Compound; Symmetry; Method; Normalized volume derivative of the magnetic moment, (V/M)(dM/dV); Bulk modulus −V(∂P/∂V) [GPa]
tetragonal AlV2; I4/mmm; r2SCAN; 14.1; 125